First-principles data

B2GP-PLYP-D3(BJ)//ωB97X-D3(BJ) run on gaseous CoCp(CO)(N2), name: carbonyl(cyclopentadienyl)(dinitrogen)cobalt (remark: a ground state's spin is unsure) finished: singlet–triplet splitting ΔEST (triplet minus singlet, no ZPE) = 1.18 eV
PBE0-D3(BJ)//ωB97X-D3(BJ) run on gaseous IrMe2⁻, singlet, anion of: dimethyliridium (remark: a ground state's spin is unsure) finished: singlet–triplet splitting ΔEST (triplet minus singlet, no ZPE) = 0.32 eV
PBE0-D3(BJ)//ωB97X-D3(BJ) run on gaseous RuI4, name: ruthenium tetraiodide finished: singlet–triplet splitting ΔEST (triplet minus singlet, no ZPE) = 0.25 eV, electronic energy of the S = 2 state with respect to the S = 0 state = 0.23 eV
PBE0-D3(BJ)//ωB97X-D3(BJ) run on gaseous TaOCl2⁻, singlet, anion of: dichlorooxotantalum finished: singlet–triplet splitting ΔEST (triplet minus singlet, no ZPE) = 0.15 eV
B2GP-PLYP-D3(BJ)//ωB97X-D3(BJ) run on gaseous RuOCl3⁻, singlet, anion of: trichlorooxoruthenium finished: singlet–triplet splitting ΔEST (triplet minus singlet, no ZPE) = 0.53 eV
r²SCAN-D4//ωB97X-D3(BJ) run on gaseous YMe2⁻, singlet, anion of: dimethylyttrium finished: singlet–triplet splitting ΔEST (triplet minus singlet, no ZPE) = 0.29 eV
r²SCAN-D4//ωB97X-D3(BJ) run on gaseous Ti(OEt)3⁻, singlet, anion of: triethoxotitanium finished: singlet–triplet splitting ΔEST (triplet minus singlet, no ZPE) = 0.26 eV
B2GP-PLYP-D3(BJ)//ωB97X-D3(BJ) run on gaseous LaMe, name: methyllanthanum finished: singlet–triplet splitting ΔEST (triplet minus singlet, no ZPE) = 0.22 eV